DFT results

compound & space group & case & functional & surface energy per unit area [J m⁻²] \\
\hline
D022 HfGa3 & I4/mmm & (213) surface & r2SCAN meta-GGA & 1.45 \\
Na3CdSbO5 & P-1 & (11-1)-oriented surface & r2SCAN meta-GGA & 0.87 \\
K7Zn4InSe8 & Pm & (001)-oriented surface & r2SCAN meta-GGA & 0.16 \\
Ga5Ti6O16 & R-3m & (0001)-oriented surface & r2SCAN meta-GGA & 0.40 \\
Mg2Cu3Ga & R-3m & (21-31)-oriented surface & r2SCAN meta-GGA & 1.45 \\
Ni3Pt5P3 & I4_1md & (001)-oriented surface, spin polarization neglected & r2SCAN meta-GGA & 1.13 \\
inverse spinel manganese gallate & P4_122 & (001)-oriented surface & r2SCAN+U & 1.25 \\
CuMnS2 & I-42d & (111)-oriented surface & r2SCAN meta-GGA & 0.60 \\